DFT results

hexagonal boron nitride, substitutional sulfur on the nitrogen site (S_{N})
functional: r2SCAN+rVV10
shortest S–B bond length, q = 0: 1.82 Å
distance of the S atom from the lattice site, charge 0: 1.03 Å
shortest S–B bond length, q = -1: 1.88 Å
distance of the S atom from the lattice site, charge -1: 1.21 Å